DFT results

With r2SCAN+rVV10, we obtain for Sc2SeS in R3m a DOS near EF (about ±0.2 eV) of 0.459 states/eV per atom and an average Fermi velocity of 3.042 10⁵ m/s.
With PBEsol+DMFT, we obtain for ZrTi₂Te₆ in P3̄1m, trigonal a maximum PM-phase persistent d-shell moment of 0.125 Bohr magnetons, an instantaneous d-shell moment (maximum over sites) of 1.528 Bohr magnetons and a quasiparticle mass enhancement factor m*/mb of 1.123.
Calculations on TaCu2Al in P4/mmm (on the lattice of TaRh2Al) with DFT-r2SCAN yield a calculated energy gap of 0.00 eV.
Calculations on FrCs₄HBr₄ in I4/m, tetragonal with DFT-PBEsol yield a calculated direct band gap of 3.258 eV.
Calculations on LaAgCuGa₃ in P6̄m2, hexagonal with PET-MAD-S 1.6 (machine-learned potential) (remark: without LO-TO splitting) yield an ω_max(Γ) of 216 cm^-1.
Calculations on rutile germanium(IV) oxide (+3.6% shear strain between [001] and [100]) with SOGGA yield a strain energy of 5.445 meV/atom and a shear stress τ of 5.156 GPa.
With PET-OMAD-S (machine-learned potential), we obtain for In₂B₃P₅ in Imm2, orthorhombic a Voigt–Reuss–Hill shear modulus of 63.90 GPa, a Young's modulus (Voigt–Reuss–Hill average) of 159.3 GPa, a Hill-averaged Poisson ratio of 0.247, a polycrystalline P-wave velocity of 6.580 km s⁻¹, a polycrystalline transverse sound velocity of 3.816 km s⁻¹ and a θD from elastic constants of 502.7 K.
Calculations on B₃As₂Sb in Imm2, orthorhombic (-1.5% uniaxial strain along [010]) with MACE-MPA-0 (machine-learned potential) yield a strain energy of 1.892 meV/atom and a σ (uniaxial, tension positive) of -2.650 GPa.
With EAM (force field), we obtain for ZrTiAg in I4mm, tetragonal (-1% uniaxial strain along [100]) a strain energy of 0.379 meV/atom and a σ (uniaxial, tension positive) of -0.632 GPa.
With vdW-DF3-opt1, we obtain for YPd₂Ge₂ in I4/mmm, tetragonal (-0.5% uniaxial strain along [100]) a DOS near EF (about ±0.2 eV) of 0.528 states/eV per atom.
With Hartree-Fock, we obtain for dipotassium disulfide (KS) in P6₃/mmc, hexagonal a lowest optical phonon frequency at Γ (imaginary shown as negative) of 50.35 cm^-1.
With SOGGA, we obtain for RbMgAuSe₂ in Cmme, orthorhombic (remark: without LO-TO splitting) an ω_max(Γ) of 331 cm^-1.